Computed values

- face-centered cubic silver: PBEsol, Reuss's bound at 300 K, on the crystal relaxed again in that B_0 110 GPa [expt.: bulk modulus 103 GPa (isotropic)]
- NaI (Fm-3m): LDA ω_max(Γ) with LO-TO splitting 180 cm-1, ν_LO(Γ) 180 cm-1 [expt.: zone-centre LO phonon 178 cm⁻¹ (rock salt)]